DFT results

AlSrSi2 (P-3m1), Sn_Al, 12.5% Sn; WC; DOS within ~0.4 eV of EF 0.225 states/eV per atom
Al4GaP2Sb3 (Imm2), neutral v_Sb (next to 4 Al), 30-atom cell; r2SCAN+D4; total magnetic moment per cell 1 Bohr magnetons; largest single-site spin moment (m_max) 0.198 Bohr magnetons
In2SiS3 (P-1), isolated sheet, 2 layers; rVV10; conduction band minimum below the vacuum level 3.14 eV
IrFeHf2 (P4/mmm), neutral v_Fe, 32-atom cell, from the pure elements; MACE-MPA-0 (machine-learned potential); defect formation energy 1.01 eV